Calculated properties

1. GaN channel with a BTmO3 dielectric: r2SCAN with hybrid band edges (remark: a learned potential made the glass; this method failed a lab check: barrier for electrons; 4f levels left out) electron barrier 3.102 eV
2. interface of InP with Hg0.125Zn0.875Se0.5Te0.5 grown on InP(110): HSE06 + spin-orbit coupling hole barrier from the first layer into the second -0.181 eV, calculated first layer's gap 1.384 eV, calculated second layer's gap 1.562 eV
3. crystalline Ti3Ru/HfO2, with 4.5 interfacial O atoms per nm²: DFT-r2SCAN (remark: a learned potential made the glass; this method failed its lab check) effective work function 3.726 eV
4. VNi3 (112)/SnWO4 (110) interface: r2SCAN+rVV10 shortest distance across 1.83 Å, interface dipole -0.57 eV
5. In_Si at the TiSi(111)/Si(001) interface, 0.56×10¹⁴ cm⁻²: DFT-r2SCAN (remark: a nearly equal site gives another shift; the reference site may not be converged; an idealized interface; this method failed its lab check) segregation energy (from the interior of Si) -1.28 eV, segregation energy (from the interior of TiSi) -1.95 eV
6. CuGaTe2 (110)/CuInTe2 (110) stack: r2SCAN+rVV10 with dielectric-dependent hybrid r2SCAN band edges (remark: this method missed its lab check) conduction offset (film less substrate) 0.40 eV
7. hexagonal CdSe (10-10)/AlTaO4 (010) interface: r2SCAN+rVV10 work of separation 0.60 J/m², shortest distance across 2.33 Å, interface dipole 0.45 eV
8. P42/mnm MoO2(001) on Fm-3m LiCl(100): r2SCAN+rVV10 (remark: this method failed a lab check: work of separation) work of separation 1.31 J/m²
9. Cu2ZnSiS4 (010)/PbS (111) interface: r2SCAN+rVV10 work of separation 0.24 J/m², shortest distance across 3.20 Å, interface dipole 0.11 eV
10. TiRu (110)/cubic CdS (110) interface: r2SCAN+rVV10 (remark: this method failed a lab check: work of separation) work of separation 2.21 J/m²
11. 4H-SiC channel with a Tm0.9Ba0.1O1.45 dielectric: dielectric-dependent PBE0 (remark: a learned potential made the glass; 4f levels left out) calculated insulator gap 5.573 eV
12. interface of SrTiO3 with KTaO3 grown on KTaO3(001): a dielectric-dependent hybrid + spin-orbit coupling (remark: this method failed a lab check: barrier for electrons) electron barrier from the first layer into the second 0.002 eV
13. interface between Hf (0001) and SiC (11−20) (4H structure): r2SCAN+rVV10 with HSE06 band edges electron barrier 1.43 eV [experiment: Hf on SiC (6H): Schottky barrier for electrons = 0.97 eV]
14. R-3m LaCuO2(01-12) on F-43m InAs(100): r2SCAN+rVV10 work of separation 0.84 J/m², shortest distance across 2.20 Å, interface dipole -0.99 eV
15. interface of Mg0.75Zn0.25Se with Cd0.6875Hg0.3125S grown on InP(001): HSE06 + spin-orbit coupling electron barrier from the first layer into the second -1.368 eV, hole barrier from the first layer into the second -0.267 eV, calculated first layer's gap 3.108 eV, calculated second layer's gap 1.474 eV
16. amorphous SiO2 on Ga2AsP: DFT-r2SCAN (remark: a learned potential made the glass; this method failed its lab check) insulator density 2.308 g/cm³, insulator's optical permittivity 2.179